Computed values

Within transition-state theory on r2SCAN+rVV10 (no better than guessing on published processes), the initial uptake of Mo(C6H6)2 after the inhibitor aniline (100 Pa; a full layer wherever it stays) on clean TiN(100) versus amorphous SiO2 with a surface OH density of 4.1 per nm² (precursor at 10 Pa) (remark: this method missed its lab check on sticking probabilities; first steps on ideal surfaces, not a film's selectivity; one patch of a glass that a learned potential made; the limits are for a further step that takes 1 s or no time; the slab has a lower form; this approach missed its lab check on selectivity; uptake on SiO2 may be too low; uptake on TiN(100) is rough) is found to have a lower limit of lg(r_TiN(100)/r_SiO2) at 150 °C of -41.6, a lower limit of lg(r_TiN(100)/r_SiO2) at 250 °C of -33.6, a lower limit of lg(r_TiN(100)/r_SiO2) at 350 °C of -28.1, an upper limit of the base-10 logarithm of the uptake rate on TiN(100) relative to SiO2 at 150 °C of -38.7, an upper limit of the base-10 logarithm of the uptake rate on TiN(100) relative to SiO2 at 250 °C of -28.6 and an upper limit of the base-10 logarithm of the uptake rate on TiN(100) relative to SiO2 at 350 °C of -21.7.